Relaxed structures from a DFT study of an As vacancy near the interface of Al2O3 on In-terminated InAs(001)

They can include metastable forms and reference structures, such as a clean host or a free molecule. Learned potentials proposed many of the starting structures, and made any amorphous part.

A periodic cell (Al124As79H4In96O208, charge -2, net moment 1 μB), relaxed in HSE06:
511
Lattice="12.2171 12.2171 0 -12.2171 12.2171 0 -0.1269 -0.2775 28.9809" pbc="T T T"
In 3.31 5.472 0.021
In 3.289 17.699 0.023
In -9.533 12.384 0.32
In 2.688 12.398 0.315
In -5.876 8.745 0.49
In 6.303 8.813 0.52
In -0.251 8.996 0.496
In -3.233 6.148 0.597
In 9.301 11.807 0.639
In 6.155 15.252 0.61
In -3.3 18.369 0.588
In -0.279 21.24 0.568
In -2.916 11.778 0.665
In -6.072 15.253 0.673
As 1.431 4.202 1.47
As 1.405 16.436 1.46
As 4.46 7.345 1.647
As 4.474 19.554 1.654
As 1.466 10.574 1.77
As 4.407 13.722 1.844
As 1.466 22.801 1.809
As -1.464 13.554 1.899
As 10.759 13.561 1.901
As -7.82 13.696 1.871
As -4.784 10.586 2.002
As 7.431 10.639 1.992
As -1.559 7.431 2.12
As 7.554 16.813 2.133
As -1.61 19.633 2.112
As -4.671 16.818 2.173
In 3.01 8.976 3.222
In 3.027 21.188 3.228
In 0.099 5.802 3.269
In 2.88 15.238 3.336
In 0.062 18.019 3.272
In 2.885 3.01 3.368
In 9.045 9.063 3.44
In 0.035 12.055 3.443
In -6.296 12.153 3.438
In 5.9 12.179 3.438
In -3.043 15.147 3.383
In 9.156 15.144 3.376
In 5.892 6.074 3.508
In -3.147 9.05 3.461
In 5.92 18.277 3.512
In 0.036 24.298 3.469
As 1.522 7.448 4.819
As 1.512 19.666 4.792
As -1.5 4.413 4.891
As 7.49 7.578 4.94
As -7.748 10.503 4.88
As 4.46 10.507 4.864
As -1.574 10.576 4.939
As -4.644 13.631 4.875
As 1.515 13.626 4.911
As 7.556 13.637 4.889
As -1.501 16.63 4.904
As 4.41 16.683 4.946
As -1.591 22.799 4.916
As 4.432 4.458 4.964
As -4.698 7.556 4.981
As -10.713 13.641 4.97
In -3.145 18.209 6.332
In -0.048 21.189 6.345
In -3.106 5.957 6.37
In -0.04 8.971 6.381
In 2.995 12.061 6.428
In 9.062 12.081 6.443
In 6.001 15.146 6.425
In -6.143 15.166 6.436
In -0.07 2.897 6.486
In 2.978 6.014 6.506
In -6.19 9.089 6.504
In 6.016 9.085 6.485
In -9.199 12.062 6.453
In -3.123 12.122 6.452
In -0.027 15.084 6.453
In 2.939 18.229 6.497
As -1.597 7.468 7.926
As 1.449 10.542 7.923
As -4.577 16.674 7.935
As 7.562 16.673 7.916
As -1.623 19.717 7.859
As 1.442 22.744 7.905
As 1.443 4.444 7.991
As 4.559 7.507 8.007
As -4.646 10.614 8.005
As 7.547 10.584 8.014
As -7.659 13.608 7.953
As -1.599 13.642 7.978
As 4.497 13.599 7.965
As 10.581 13.61 7.972
As 1.416 16.666 7.975
As 4.527 19.725 7.99
In -0.54 17.824 9.398
In -0.101 24.256 9.438
In -0.13 5.923 9.505
In -3.114 9.016 9.465
In 3.04 9.094 9.455
In -0.051 12.109 9.46
In 6.013 12.109 9.545
In -9.211 15.128 9.473
In 2.899 15.091 9.492
In 9.047 15.149 9.483
In -2.662 15.579 9.521
In 6.035 18.15 9.507
In -6.082 18.181 9.508
In -3.153 21.163 9.467
In 2.948 21.229 9.47
In -6.057 12.239 9.568
As 1.303 19.517 10.711
As 1.504 7.478 10.855
As 1.422 1.377 10.962
As -4.64 7.476 11.004
As -7.714 10.637 10.973
As -1.591 10.566 10.956
As -4.428 13.891 10.971
As -7.648 16.599 10.993
As 4.487 16.592 10.994
As -1.605 22.73 10.952
As -1.652 4.39 11.078
As 4.474 10.615 11.073
As 7.543 13.669 11.056
As 1.239 13.759 11.07
As -4.475 19.544 11.095
In 0.023 9.013 12.349
In 0.04 21.147 12.305
In 2.976 5.939 12.393
In 6.086 8.943 12.443
In 2.837 18.155 12.361
In -6.214 9.034 12.463
In 9.109 12.075 12.468
In -9.228 12.178 12.536
In -3.09 12.164 12.472
In 2.875 12.262 12.523
In -0.645 15.344 12.509
In -0.113 2.807 12.569
In -3.13 5.987 12.609
In -6.11 15.148 12.628
In 5.98 15.139 12.639
In -2.768 17.825 12.571
As 4.33 19.729 13.836
As -1.393 7.499 13.888
As 4.409 7.5 13.899
As 7.494 10.627 13.92
As -4.727 10.673 13.89
As 1.358 16.6 13.922
As -1.361 19.689 13.89
As 1.425 22.759 13.911
As 1.438 4.429 13.974
As 1.412 10.576 13.961
As -1.558 13.421 14.239
As 10.653 13.432 14.183
As -7.723 13.616 14.176
As 4.433 13.61 14.208
As -4.714 16.752 14.222
As 7.446 16.751 14.193
In -3.009 9.174 15.134
In -2.996 21.332 15.122
In -3.482 14.745 15.37
In 8.756 14.794 15.368
In 3.189 3.269 15.518
In -0.009 5.946 15.528
In -9.278 9.138 15.491
In 2.955 9.147 15.482
In 3.123 15.513 15.494
In 0.03 18.156 15.522
In 5.732 5.98 15.614
H -3.952 7.724 15.648
In 5.665 18.245 15.561
In -0.227 11.638 15.714
In -6.332 11.865 15.693
In 5.886 11.874 15.684
H -3.963 19.914 15.673
In -0.187 23.842 15.67
O -5.051 13.516 16.034
O 7.199 13.53 16.005
O -7.489 10.082 16.112
O 4.737 10.081 16.124
O -1.229 9.865 16.264
O -1.226 22.11 16.252
O 3.995 4.999 16.496
O 3.984 17.232 16.474
O -1.325 5.152 16.782
O -1.296 17.367 16.778
O -5.843 7.543 16.862
O 6.374 7.531 16.916
O 1.382 6.697 16.992
O 1.387 18.925 16.998
O 3.751 7.698 17.139
O 3.761 19.914 17.119
Al 5.152 8.745 17.208
Al -7.063 8.751 17.195
O -11.071 12.283 17.216
O 1.158 12.286 17.22
O 2.392 2.597 17.343
O -3.946 9.814 17.25
O 8.299 9.805 17.261
O 2.376 14.83 17.336
O -3.303 14.853 17.424
O 8.922 14.865 17.419
O 1.739 9.627 17.476
O 1.739 21.842 17.467
Al 3.024 6.085 17.557
O -2.5 7.725 17.625
Al -4.283 8.072 17.551
Al 7.948 8.067 17.562
Al 3.023 18.312 17.555
O -2.481 19.941 17.613
O -0.751 1.828 17.822
Al -2.421 5.957 17.786
Al -1.484 9.172 17.85
Al -4.973 13.548 17.793
Al 7.261 13.555 17.771
O -0.76 14.025 17.826
Al -2.411 18.167 17.758
Al -1.488 21.404 17.84
Al 0.926 1.678 17.936
O -4.051 5.324 17.879
O 6.011 12.273 17.926
Al 0.919 13.897 17.924
O -4.05 17.542 17.851
O -6.218 12.265 17.95
Al 1.347 8.068 18.121
Al 1.336 20.289 18.126
Al -10.38 11.141 18.37
Al 1.845 11.145 18.37
O 8.664 12.668 18.447
Al -3.563 10.936 18.523
Al 8.662 10.943 18.522
O -3.566 12.66 18.462
Al -4.002 3.755 18.58
O -6.562 9.599 18.609
O 5.673 9.609 18.61
Al -4.008 15.975 18.565
Al -2.248 13.962 18.711
Al 9.984 13.966 18.713
O -5.5 14.99 18.745
O -1.802 10.642 18.798
O 10.422 10.652 18.799
O 6.73 14.979 18.752
O -0.219 8.432 18.901
O -8.817 11.479 18.915
O 3.411 11.481 18.914
O 2.618 17.093 18.944
O -0.22 20.673 18.907
Al 2.938 3.134 18.958
O 2.618 4.873 18.953
Al -7.144 11.218 18.986
Al 5.086 11.229 18.975
Al 2.932 15.353 18.951
O 2.417 7.359 19.329
O -4.699 7.721 19.274
O 7.55 7.718 19.297
O 2.423 19.576 19.317
O -6.692 17.337 19.442
O 5.537 17.332 19.441
O -2.159 5.908 19.527
O -2.176 18.121 19.502
O 1.6 2.135 19.606
O 1.595 14.346 19.593
O -2.987 3.044 19.863
Al -5.822 6.496 19.895
Al 6.385 6.505 19.88
O -11.447 11.534 19.869
O 0.768 11.536 19.864
O -3.017 15.252 19.862
O -4.199 10.212 19.952
O 8.022 10.228 19.952
Al -1.042 11.508 20.14
Al 11.18 11.509 20.145
O -7.987 14.852 20.084
O 4.227 14.861 20.079
Al 5.8 15.748 20.053
Al -6.422 15.751 20.051
Al -5.662 9.141 20.177
Al 6.562 9.157 20.18
O -1.615 13.149 20.31
O 10.61 13.149 20.31
O 0.235 18.399 20.346
Al 1.963 5.701 20.426
O 0.25 6.165 20.356
O -6.947 7.799 20.372
O 5.273 7.814 20.366
Al 1.947 17.924 20.407
O -0.652 3.381 20.527
Al -0.587 7.799 20.545
Al 3.565 7.915 20.546
O -0.683 15.611 20.502
Al 3.564 20.122 20.547
Al -1.06 5.026 20.558
Al -1.08 17.261 20.553
Al -0.586 20.039 20.555
O -6.688 10.779 20.757
O 5.534 10.803 20.754
Al -3.142 18.832 20.846
Al -3.115 6.587 20.9
O -2.329 8.15 20.975
Al 0.83 15.018 21.027
O -2.329 20.383 20.963
Al 0.867 2.807 21.064
O -9.243 9.412 21.231
O 2.983 9.428 21.231
O -4.746 18.286 21.228
O -4.732 6.071 21.251
Al -2.108 2.388 21.374
Al -3.304 9.725 21.42
Al 8.916 9.74 21.42
Al -10.688 12.159 21.4
Al 1.522 12.178 21.389
Al -2.133 14.607 21.363
O 3.114 6.513 21.507
O -1.629 10.537 21.511
O 10.593 10.541 21.518
O 3.097 18.719 21.5
O 1.747 4.24 21.599
O -8.932 12.301 21.611
O 3.279 12.327 21.605
Al -7.987 13.852 21.631
Al 4.223 13.879 21.636
O -5.525 15.787 21.58
O 6.695 15.803 21.582
O 1.704 16.454 21.561
O -6.293 13.289 21.652
O 5.92 13.319 21.666
O -2.069 5.499 21.907
O 0.284 8.285 21.94
O -4.87 8.8 21.926
O 7.349 8.814 21.925
Al -8.144 10.651 21.916
Al 4.074 10.681 21.912
O -2.106 17.742 21.884
O 0.287 20.504 21.957
O 0.837 1.4 22.114
O 0.813 13.628 22.098
Al -5.63 11.717 22.227
Al 6.592 11.75 22.228
O -3.953 11.153 22.348
O 8.264 11.17 22.345
O -3.457 13.883 22.346
O 8.773 13.891 22.343
O 0.832 10.947 22.43
O 0.842 23.149 22.446
Al 1.637 9.35 22.462
Al 1.654 21.548 22.5
Al -5.15 14.374 22.604
Al 7.08 14.403 22.619
Al -5.13 5.139 22.723
Al -5.129 17.351 22.69
O -8.365 14.907 22.926
O 3.817 14.935 22.923
O -1.261 15.198 22.943
O -1.23 2.971 22.965
Al 4.055 6.405 22.966
O -6.922 17.372 23.004
O 5.282 17.386 23.003
Al 4.032 18.621 22.965
Al -0.806 10.776 23.074
Al -0.797 22.978 23.082
O -7.389 7.907 23.173
O 4.829 7.919 23.192
O -6.867 10.919 23.159
O 5.355 10.951 23.158
Al 1.488 16.802 23.338
Al 1.573 4.605 23.398
O 0.181 5.619 23.439
Al -5.679 8.146 23.374
Al 6.54 8.161 23.368
Al -3.248 12.407 23.44
Al 8.978 12.416 23.442
O 0.118 17.836 23.422
O -3.766 4.318 23.527
O -1.377 12.436 23.491
O 10.853 12.426 23.501
O -3.766 16.558 23.519
Al -1.709 4.955 23.611
O -9.214 10.384 23.592
O 3.004 10.446 23.586
Al -0.165 13.926 23.641
Al -1.791 17.171 23.59
Al -0.137 1.695 23.657
Al 0.04 7.448 23.791
O 1.77 8.276 23.807
O -5.069 12.78 23.783
O 7.163 12.808 23.79
Al 0.01 19.653 23.808
O 1.793 20.431 23.819
Al -7.412 15.93 23.918
Al 4.778 15.954 23.916
O -4.983 18.839 23.93
O -4.967 6.62 23.964
O 2.835 17.777 24.032
O 2.914 5.614 24.091
O -0.734 9.404 24.164
O -5.854 15.051 24.187
O 6.318 15.066 24.182
O -0.723 21.589 24.161
O 1.117 3.143 24.279
O -1.705 6.738 24.284
O 1.065 15.363 24.258
O -1.761 18.945 24.293
Al -7.958 11.277 24.442
Al 4.262 11.352 24.428
O 8.933 11.334 24.948
O -5.637 9.073 24.953
O 6.571 9.079 24.963
Al 2.621 9.24 25.034
O -3.289 11.346 24.956
O -7.746 12.865 25.05
O 4.503 12.933 25.05
Al -3.849 3.644 25.139
Al -3.914 15.833 25.116
Al 2.649 21.369 25.066
O 0.61 0.908 25.247
O 0.587 13.147 25.239
O -2.12 4.17 25.345
Al -5.719 13.469 25.333
Al 6.49 13.524 25.327
O -2.182 16.371 25.343
Al -4.721 10.451 25.527
Al 7.483 10.476 25.531
O 4.495 4.415 25.552
O 4.49 16.745 25.551
O 0.395 7.57 25.672
Al 3.369 18.157 25.719
Al -5.002 18.583 25.703
O 0.413 19.771 25.684
Al 3.653 6.041 25.774
Al -4.863 6.405 25.757
O 3.475 7.867 25.788
O -8.006 10.12 25.774
O 4.217 10.208 25.761
O 3.57 19.948 25.769
Al 1.333 2.456 25.88
Al -0.24 9.308 25.883
O -4.045 14.221 25.908
O 8.187 14.242 25.895
Al 1.3 14.695 25.866
Al -0.255 21.475 25.889
Al -1.705 6.904 26.016
O 1.413 10.211 25.985
Al -1.894 19.081 26.01
O 1.424 22.37 25.991
Al 5.132 8.493 26.087
O -4.945 4.63 26.165
Al -7.007 8.416 26.152
O -5.772 11.706 26.212
O 6.455 11.748 26.219
O -5.006 16.83 26.156
O 5.577 6.773 26.264
O -0.85 10.947 26.435
Al -11.547 11.774 26.414
Al 0.654 11.819 26.419
O -0.841 23.122 26.43
O -6.341 6.865 26.529
O -3.42 7.081 26.481
O -3.6 19.307 26.466
Al -2.534 11.185 26.562
Al 9.694 11.175 26.551
Al -8.118 13.546 26.629
Al 4.111 13.613 26.63
O -6.575 14.386 26.709
O 5.643 14.48 26.709
O 2.755 14.577 26.714
O -9.457 14.522 26.77
Al -6.567 16.16 26.771
Al 5.67 16.278 26.764
Al -1.268 4.055 26.868
O -1.467 8.448 26.917
O -3.78 9.941 26.917
O 8.409 9.975 26.934
Al -1.324 16.255 26.856
O -1.565 20.626 26.851
O 0.227 3.149 27.031
O -0.717 5.725 27.021
O 0.193 15.387 27.018
O -0.86 17.95 27.033
O 2.436 5.723 27.067
Al 0.861 6.631 27.119
Al -7.103 10.942 27.104
Al 5.125 10.982 27.105
O 2.267 17.887 27.073
Al 0.714 18.835 27.156
Al -3.503 14.02 27.626
Al 8.74 14.026 27.606
Al -3.091 8.55 27.743
O -6.699 9.369 27.712
O 5.515 9.368 27.672
O 4.063 12.19 27.749
O -2.785 12.414 27.737
O 9.478 12.427 27.711
O -8.171 12.136 27.753
Al -3.142 20.791 27.751
O -2.11 2.889 27.906
O -2.134 15.101 27.924
O -11.268 12.556 28.003
O 0.958 12.602 27.999
H -2.937 5.07 28.133
H -3.083 17.277 28.112
O -7.186 16.461 28.395
O 5.012 16.499 28.391
O 0.988 7.588 28.524
O 0.897 19.815 28.534
In -0.235 2.068 28.815
O 7.557 13.914 28.837
In -0.244 14.311 28.826
O -4.176 7.718 28.917
O -4.687 13.938 28.853
O -4.236 19.957 28.914
O -2.185 21.933 28.947
O -2.173 9.711 28.967

A periodic cell (Al124As79H4In96O208, charge -3), relaxed in HSE06:
511
Lattice="12.2171 12.2171 0 -12.2171 12.2171 0 -0.1269 -0.2775 28.9809" pbc="T T T"
In 3.315 5.48 0.031
In 3.281 17.701 0.024
In -9.535 12.396 0.312
In 2.667 12.392 0.339
In -5.865 8.741 0.474
In 6.296 8.823 0.52
In -0.242 8.992 0.538
In -3.213 6.17 0.623
In 9.263 11.832 0.636
In 6.132 15.226 0.567
In -3.302 18.381 0.602
In -0.296 21.272 0.576
In -2.89 11.76 0.668
In -6.069 15.268 0.699
As 1.398 4.22 1.434
As 1.396 16.45 1.473
As 4.472 19.564 1.64
As 4.462 7.355 1.66
As 1.447 10.591 1.814
As 1.468 22.816 1.804
As -1.468 13.561 1.904
As 10.745 13.584 1.875
As -7.824 13.704 1.87
As 4.377 13.738 1.855
As -4.78 10.587 1.99
As 7.415 10.645 2
As 7.539 16.805 2.083
As -1.615 19.654 2.121
As -1.57 7.463 2.167
As -4.67 16.834 2.195
In 3.009 8.986 3.24
In 3.029 21.197 3.225
In 2.85 3.028 3.329
In 0.095 5.812 3.275
In 0.058 18.039 3.287
In -6.288 12.158 3.434
In 5.883 12.194 3.437
In -3.053 15.149 3.402
In 2.851 15.249 3.37
In 9.145 15.165 3.359
In 0.028 24.323 3.444
In 5.897 6.094 3.535
In -3.151 9.094 3.5
In 9.028 9.07 3.457
In 0.021 12.091 3.491
In 5.922 18.272 3.485
As 1.502 7.468 4.823
As 1.517 19.68 4.795
As -1.502 4.411 4.886
As 4.374 4.479 4.925
As -7.743 10.51 4.869
As 4.444 10.533 4.875
As 10.623 10.612 4.889
As -4.654 13.638 4.89
As -10.726 13.661 4.944
As 7.553 13.653 4.872
As -1.509 16.642 4.912
As 4.414 16.696 4.943
As -4.686 7.539 4.957
As 7.5 7.582 4.981
As -1.6 10.634 4.992
As 1.459 13.684 4.986
In -0.066 21.213 6.328
In -3.095 5.959 6.372
In -0.054 8.998 6.391
In -9.214 12.082 6.424
In 2.973 12.088 6.442
In 9.059 12.098 6.429
In -6.215 15.181 6.388
In 6.003 15.153 6.422
In -3.117 18.205 6.389
In -0.074 2.895 6.49
In 2.952 6.028 6.506
In -6.164 9.083 6.468
In 6.003 9.104 6.494
In -3.112 12.21 6.545
In 2.941 18.232 6.506
In -0.105 15.145 6.564
As -1.593 7.472 7.932
As 1.409 10.586 7.94
As -7.681 13.603 7.937
As -4.711 16.711 7.873
As 7.582 16.664 7.912
As -1.588 19.749 7.868
As 1.457 22.753 7.878
As 1.439 4.44 7.993
As 4.511 7.54 7.993
As -4.65 10.609 7.993
As 7.554 10.603 7.995
As 4.501 13.612 7.968
As 10.593 13.594 7.973
As 1.401 16.729 8.031
As 4.563 19.735 7.961
As -1.726 13.805 8.149
In -9.136 9.128 9.426
In -0.097 24.222 9.447
In -0.122 5.925 9.515
In -3.117 9.022 9.467
In 3.01 9.121 9.459
In 6.021 12.106 9.541
In -0.123 12.155 9.463
In -9.205 15.131 9.485
In 2.92 15.13 9.49
In 9.06 15.131 9.487
In 6.061 18.159 9.491
In -6.11 18.258 9.519
In -3.206 21.139 9.474
In -6.147 12.152 9.552
In -0.203 18.222 9.579
In -3.258 15.512 9.771
As 1.605 19.728 10.786
As 1.513 7.475 10.868
As -1.582 22.672 10.948
As 1.42 1.364 10.956
As -4.621 7.468 11.007
As -7.701 10.634 11.029
As -1.591 10.557 10.972
As -7.646 16.603 10.995
As 4.551 16.576 10.988
As -1.64 4.375 11.08
As 4.514 10.579 11.072
As 7.575 13.633 11.061
As -4.678 13.683 11.078
As 1.341 13.681 11.054
As -4.428 19.482 11.105
In -1.93 17.288 11.588
In 3.001 5.947 12.416
In 6.137 8.882 12.409
In 0.033 9.003 12.364
In 2.957 18.151 12.382
In 0.046 21.085 12.356
In -6.187 9.012 12.486
In 9.137 12.016 12.469
In -3.098 12.124 12.506
In 2.937 12.192 12.53
In -0.1 2.79 12.578
In -3.116 5.968 12.612
In -9.265 12.159 12.554
In 6.022 15.103 12.643
In -0.306 15.18 12.639
In -6.163 15.163 12.72
As -1.394 19.307 13.567
As -1.379 7.474 13.902
As 4.459 7.469 13.94
As 7.583 10.519 13.933
As -4.711 10.629 13.934
As 4.396 19.714 13.889
As 1.427 22.705 13.933
As 1.44 4.425 13.978
As 1.432 10.557 13.977
As 1.536 16.589 13.977
As -4.613 16.813 14.076
As 10.684 13.387 14.178
As -7.769 13.575 14.201
As 4.489 13.554 14.21
As 7.472 16.727 14.202
As -1.57 13.412 14.262
In -2.86 21.047 14.88
In -2.995 9.134 15.16
In -3.54 14.797 15.332
In 8.793 14.757 15.343
In 3.187 3.246 15.512
In -9.276 9.101 15.526
In 2.993 9.121 15.481
In 3.234 15.473 15.54
In 0.022 18.104 15.464
In 0.006 5.926 15.556
In 5.845 5.868 15.597
In 5.952 11.811 15.646
In 5.708 18.217 15.608
H -3.984 19.884 15.602
H -3.898 7.663 15.703
In -0.226 11.631 15.71
In -6.344 11.847 15.694
In -0.194 23.759 15.673
O -5.049 13.484 16.011
O 7.241 13.494 15.97
O 4.78 10.032 16.133
O -7.489 10.067 16.129
O -1.226 21.973 16.126
O -1.211 9.845 16.272
O 4.029 4.962 16.472
O 4.029 17.219 16.525
O -1.202 17.243 16.783
O -1.246 5.165 16.893
O -5.82 7.536 16.881
O 6.43 7.48 16.918
O 1.383 18.945 16.942
O 1.431 6.69 16.987
O 3.783 19.9 17.142
O 3.792 7.667 17.239
Al -7.044 8.738 17.204
Al 5.206 8.692 17.212
O -11.09 12.265 17.221
O 1.183 12.272 17.206
O 2.395 2.595 17.347
O -3.931 9.785 17.262
O 2.384 14.815 17.342
O 8.563 9.673 17.4
O -3.316 14.799 17.402
O 8.93 14.854 17.4
Al 3.068 6.045 17.517
O 1.753 9.605 17.462
Al 3.007 18.318 17.537
O -2.447 19.784 17.486
O 1.736 21.83 17.467
Al -4.26 8.043 17.573
Al 8.012 7.964 17.565
O -2.474 7.716 17.683
Al 7.279 13.546 17.735
Al -2.368 18.046 17.704
Al -1.68 21.4 17.742
O -0.74 1.859 17.818
Al -2.394 5.954 17.848
Al -4.958 13.524 17.769
O -0.76 13.97 17.818
O -4.03 17.469 17.759
Al 0.931 1.671 17.925
O -4.023 5.32 17.868
Al -1.454 9.16 17.862
O -6.214 12.252 17.945
O 6.042 12.252 17.882
Al 0.922 13.878 17.917
Al 1.377 8.053 18.128
Al 1.238 20.288 18.096
Al -10.376 11.127 18.367
Al 1.87 11.127 18.351
O 8.67 12.67 18.445
Al -3.551 10.907 18.532
O -3.568 12.626 18.467
Al -4.012 15.935 18.538
Al -3.994 3.746 18.559
O -6.554 9.59 18.621
O 5.798 9.6 18.567
Al 8.716 10.953 18.565
O 10.488 10.706 18.743
Al -2.251 13.926 18.696
Al 9.996 13.965 18.701
O -5.509 14.963 18.73
O 6.729 14.977 18.702
O -1.785 10.626 18.805
O -0.325 20.678 18.841
O 2.634 4.888 18.946
O -0.196 8.419 18.915
Al 5.13 11.2 18.932
O 3.449 11.421 18.882
O -8.811 11.468 18.915
O 2.584 17.114 18.935
Al 2.94 3.141 18.958
Al -7.137 11.211 18.983
Al 2.903 15.372 18.951
O -4.703 7.71 19.292
O 7.623 7.651 19.325
O 2.349 19.604 19.304
O 2.363 7.38 19.411
O -6.676 17.323 19.425
O 5.536 17.342 19.389
O -2.229 18.067 19.466
O 1.605 2.135 19.6
O -2.202 5.884 19.603
O 1.571 14.356 19.59
O -2.979 3.04 19.849
O 0.79 11.539 19.847
O -3.033 15.21 19.841
Al -5.83 6.49 19.897
Al 6.37 6.5 19.887
O -11.418 11.531 19.878
O -4.18 10.183 19.963
O 8.054 10.242 19.98
O 4.211 14.864 20.046
Al -6.411 15.738 20.041
Al 5.774 15.746 19.984
Al -1.021 11.5 20.137
Al 11.212 11.509 20.124
O -7.987 14.857 20.091
Al -5.656 9.127 20.183
Al 6.592 9.175 20.189
O 5.283 7.837 20.327
O -1.605 13.136 20.308
O 10.639 13.15 20.295
O 0.184 18.422 20.321
Al 1.969 5.73 20.419
O 0.227 6.149 20.412
O -6.963 7.792 20.379
Al 1.897 17.957 20.388
O -0.713 15.626 20.492
Al -0.608 20.075 20.513
Al 3.538 20.13 20.499
O -0.653 3.372 20.567
Al -1.082 5.009 20.6
Al -0.559 7.81 20.571
Al 3.576 7.923 20.562
Al -1.122 17.277 20.553
O 5.556 10.807 20.714
O -6.673 10.779 20.76
Al -3.198 18.868 20.758
O -2.339 20.394 20.939
Al -3.12 6.56 20.996
O -2.305 8.113 21.047
Al 0.802 15.035 21.018
Al 0.884 2.805 21.055
O -9.233 9.419 21.22
O 3.024 9.449 21.233
O -4.774 18.287 21.237
O -4.757 6.057 21.274
Al -2.138 14.598 21.344
Al -2.102 2.371 21.365
Al -3.291 9.706 21.435
Al 8.928 9.748 21.444
Al -10.671 12.161 21.401
Al 1.534 12.208 21.369
O 3.159 6.495 21.511
O -1.615 10.524 21.508
O 10.602 10.556 21.506
O 6.6 15.816 21.525
O 1.653 16.488 21.539
O 3.066 18.744 21.479
O 1.778 4.234 21.576
O -8.918 12.308 21.622
O 3.29 12.352 21.573
Al -7.985 13.866 21.643
Al 4.233 13.918 21.637
O -5.52 15.778 21.575
O -6.297 13.289 21.666
O 5.926 13.375 21.723
O 0.335 8.307 21.95
O -4.857 8.771 21.938
O 7.367 8.803 21.92
Al -8.133 10.651 21.911
Al 4.114 10.731 21.852
O -2.157 17.774 21.865
O 0.28 20.529 21.918
O -2.102 5.408 21.995
O 0.855 1.405 22.114
O 0.802 13.644 22.09
Al -5.625 11.714 22.228
Al 6.628 11.848 22.291
O -3.456 13.868 22.335
O 8.789 13.854 22.302
O 0.846 10.972 22.409
O -3.948 11.137 22.351
O 8.266 11.157 22.393
Al 1.693 9.395 22.475
Al 1.652 21.547 22.474
O 0.854 23.158 22.45
Al -5.141 14.37 22.602
Al -5.244 5.085 22.694
Al 7.14 14.555 22.702
Al -5.111 17.348 22.689
O -8.373 14.934 22.934
O 3.661 14.967 22.874
O -1.273 15.198 22.927
O -1.197 2.993 23.012
Al 4.097 6.408 22.97
O -6.892 17.367 23.023
O 5.198 17.365 23.015
Al 3.983 18.63 22.956
Al -0.782 10.784 23.063
O 5.355 10.997 23.137
Al -0.787 22.985 23.07
O -7.377 7.876 23.207
O 4.865 7.92 23.188
O -6.859 10.913 23.161
Al 1.448 16.806 23.319
Al 1.681 4.573 23.377
O 0.301 5.622 23.437
Al -5.662 8.094 23.375
Al 6.573 8.159 23.37
Al -3.24 12.396 23.434
O 0.083 17.85 23.397
O -4.133 3.935 23.478
O -1.374 12.433 23.486
Al 8.998 12.425 23.453
O 10.873 12.434 23.503
O -3.762 16.543 23.52
Al -1.429 4.966 23.619
O -9.206 10.374 23.583
O 2.994 10.454 23.58
Al -0.175 13.936 23.634
Al -1.819 17.2 23.567
Al -0.11 1.684 23.658
Al 0.127 7.492 23.793
O 1.833 8.277 23.79
O -5.059 12.771 23.784
O 7.21 12.845 23.827
Al -0.012 19.667 23.792
O 1.781 20.43 23.796
O -4.943 6.538 23.946
Al -7.394 15.932 23.933
Al 4.633 15.934 23.915
O -4.957 18.836 23.939
O 2.787 17.784 24.027
O 2.969 5.61 24.098
O -0.723 21.592 24.147
O -0.681 9.42 24.163
O 6.052 14.949 24.215
O -5.848 15.037 24.188
O 1.16 3.148 24.277
O -1.589 6.752 24.253
O 1.031 15.381 24.264
O -1.781 18.965 24.29
Al -7.956 11.273 24.436
Al 4.247 11.343 24.412
O -5.612 9.039 24.943
O 6.588 9.089 24.957
O -3.281 11.335 24.952
O 8.956 11.34 24.965
O -7.76 12.861 25.046
Al 2.643 21.367 25.045
Al 2.631 9.238 25.053
O 4.446 12.898 25.092
Al -3.903 15.827 25.121
O 0.638 0.907 25.236
Al -3.866 3.636 25.162
O 0.569 13.161 25.245
O -2.166 4.255 25.263
Al -5.709 13.461 25.331
Al 6.419 13.522 25.328
O -2.183 16.386 25.344
Al -4.716 10.435 25.514
Al 7.49 10.496 25.528
O 4.509 4.402 25.571
O 4.418 16.743 25.565
O 0.478 7.62 25.679
O 4.225 10.192 25.743
Al 3.323 18.163 25.718
Al -4.993 18.573 25.706
O 0.402 19.776 25.672
Al 3.685 6.042 25.788
Al -4.883 6.385 25.753
O 3.489 7.863 25.799
O -7.996 10.108 25.76
O 3.548 19.948 25.764
Al 1.349 2.456 25.878
Al -0.219 9.323 25.889
O -4.037 14.214 25.909
O 8.135 14.255 25.908
Al 1.278 14.709 25.868
Al -0.257 21.481 25.88
Al -1.711 6.909 25.978
O 1.43 10.235 25.996
Al -1.903 19.094 26.006
O 1.428 22.373 25.974
Al -7.017 8.41 26.131
Al 5.148 8.494 26.076
O -4.976 4.616 26.167
O -5.772 11.691 26.195
O 6.44 11.75 26.216
O -4.998 16.82 26.162
O 5.585 6.768 26.256
O -3.42 7.064 26.434
O -0.846 10.951 26.445
Al -11.537 11.774 26.406
Al 0.653 11.835 26.426
O -0.83 23.127 26.427
O -6.356 6.86 26.509
O -3.606 19.308 26.481
Al -2.533 11.184 26.561
Al 9.704 11.164 26.571
Al -8.119 13.542 26.628
Al 4.07 13.592 26.663
O -6.571 14.371 26.706
O 2.728 14.575 26.726
Al 5.622 16.256 26.742
Al -1.294 4.075 26.813
O -9.456 14.522 26.793
O 5.605 14.454 26.774
Al -6.554 16.144 26.787
O -1.581 20.647 26.835
O -0.692 5.728 26.937
O -1.47 8.441 26.872
O -3.777 9.935 26.911
O 8.394 9.987 26.944
Al -1.332 16.27 26.861
O 0.185 3.14 26.977
O 0.187 15.41 27.029
O -0.877 17.969 27.04
O 2.453 5.729 27.071
Al 0.88 6.643 27.11
Al -7.101 10.932 27.094
Al 5.109 10.976 27.095
O 2.237 17.903 27.085
Al 0.694 18.857 27.16
Al -3.503 14.021 27.632
Al 8.711 14.017 27.597
Al -3.078 8.545 27.723
O -6.695 9.359 27.698
O 5.513 9.366 27.666
O -8.172 12.124 27.743
O -2.796 12.409 27.74
O 9.492 12.44 27.706
O -2.159 2.918 27.833
O 4.037 12.16 27.77
Al -3.153 20.799 27.752
O -2.136 15.104 27.923
O -11.27 12.568 27.991
O 0.947 12.611 28.013
H -3.092 17.275 28.132
H -2.795 5.137 28.171
O -7.18 16.461 28.403
O 4.994 16.505 28.382
O 0.962 7.566 28.54
O 0.872 19.863 28.518
In -0.27 2.077 28.776
O -4.694 13.964 28.849
In -0.243 14.331 28.837
O -4.17 7.709 28.882
O -2.153 9.696 28.945
O 7.563 13.868 28.862
O -4.239 19.967 28.923
O -2.196 21.961 28.934
